Simulation summary

Q: What does transition-state theory on HSE06-D3(BJ)//r2SCAN+rVV10 give for the reaction [C4H9O3P]H* + Ru(EtCp)2 → [C4H9O3P]Ru(EtCp)* + EtCpH (Ru(EtCp)2 = bis(ethylcyclopentadienyl)ruthenium) at a full inhibitor layer of butylphosphonic acid (bound by BuPO3H2 → PC4H10O3* + H*; 2.8 per nm²) on OH-covered wurtzite CoO(0001) (5.7 bridging OH/nm²) as a model for the native oxide on Co (in-plane cell area 1.40 nm², pressure of the gas 10 Pa) (remark: not checked against measurements; an unconfirmed saddle; the product can fall back, so it assumes a further step that takes 1 s; the separated products may be too high; with estimated vibrations)?
A: The log10 of net reaction events per site per second at 150 °C, disregarding competing reactions is -19.4, the log10 of net reaction events per site per second at 250 °C, disregarding competing reactions is -14.9 and the log10 of net reaction events per site per second at 350 °C, disregarding competing reactions is -12.2.

Q: What does transition-state theory on rev-vdW-DF2//r2SCAN+rVV10 give for the reaction O-H* + Ru(EtCp)2 → O-Ru(EtCp)* + EtCpH (Ru(EtCp)2 = bis(ethylcyclopentadienyl)ruthenium) at a full inhibitor layer of aniline (bound by aniline + OH* → C6H6N* + H2O; 2.7 per nm²), less one molecule per cell, on model native oxide of Mo: a-MoO3, 4.1 OH nm⁻² (in-plane cell area 1.46 nm², pressure of the gas 10 Pa) (remark: not checked against measurements; an unconfirmed saddle; one patch of a glass that a learned potential made; with estimated vibrations)?
A: The log10 of net reaction events per site per second at 150 °C, disregarding competing reactions is -10.0, the log10 of net reaction events per site per second at 250 °C, disregarding competing reactions is -7.2 and the log10 of net reaction events per site per second at 350 °C, disregarding competing reactions is -5.3.

Q: What does transition-state theory on r2SCAN+rVV10 give for the reaction [C6H5N]H* + MoO2Cl2 → [C6H5N]MoOCl2(OH)* at a full inhibitor layer of aniline (bound by aniline → C6H6N* + H*; 3.6 per nm²) on bare CoSi2(111), ending in a Si-Co-Si trilayer (1.10 nm² cell, gas at 10 Pa) (remark: not checked against measurements; an unconfirmed saddle; the product can fall back, so it assumes a further step that takes 1 s; with estimated vibrations)?
A: The log10 of net reaction events per site per second at 250 °C, disregarding competing reactions is -8.2, the log10 of net reaction events per site per second at 400 °C, disregarding competing reactions is -9.7 and the log10 of net reaction events per site per second at 550 °C, disregarding competing reactions is -10.6.

Q: What does transition-state theory on r2SCAN+rVV10 give for the reaction [C4H11O3Si]H* + HfCp(NMe2)3 → [C4H11O3Si]Hf(C5H5)(NMe2)2* + HNMe2 (HfCp(NMe2)3 = (cyclopentadienyl)tris(dimethylamido)hafnium) at a full inhibitor layer of butyltrihydroxysilane (bound by Si(nBu)(OH)3 → SiC4H11O3* + ½ H2; 5.1 per nm²) on bare Ru(0001) (1.57 nm² cell, gas at 10 Pa) (remark: not checked against measurements; from a constrained structure, not a true saddle; the final products' energy is unknown; with estimated vibrations)?
A: The log10 of net reaction events per site per second at 150 °C, disregarding competing reactions is -43.4, the log10 of net reaction events per site per second at 250 °C, disregarding competing reactions is -36.4 and the log10 of net reaction events per site per second at 350 °C, disregarding competing reactions is -31.7.